Within r2SCAN, an O atom (bonded to 1 Ga and 3 Zn; 3.04 Å from the defect) at interstitial H (charge +1; as a hydroxyl; nearest metals Zn at 2.4 Å, Zn at 2.5 Å, Zn at 2.7 Å, In at 3.1 Å and Ga at 3.4 Å) in amorphous InGaZnO4 of low density (5.53 g/cm³) (remark: not checked against measurements; a learned potential made the glass; includes a lasting rearrangement of the glass; without the cell's charged background, about 0.2 eV higher per unit of positive charge; with the core hole its sign may differ) is found to have an O 1s binding energy shift in the initial-state approximation, relative to the O mean in the pristine film of 0.21 eV and an initial-state contribution to the O 1s binding energy shift, referenced to the same atom with no defect present of -0.28 eV. The reaction O-[C5H13O2Si]* + HfI4 → O-HfI3* + [C5H13O2Si]I at a full inhibitor layer of trimethoxy(propyl)silane (bound by Si(nPr)(OMe)3 + H* → SiC5H13O2* + CH4O; 2.8 per nm²) on OH-terminated amorphous SiO2 (4.1 OH nm⁻²) (1.45 nm² cell) was studied in rev-vdW-DF2//r2SCAN+rVV10 (remark: not checked against measurements; a higher saddle may lie on the way; an unconfirmed saddle; one patch of a glass that a learned potential made; the slab has a lower form), where its transition-state energy relative to the separated reactants equals 2.72 eV and its reaction barrier from the adsorbed state equals 3.17 eV.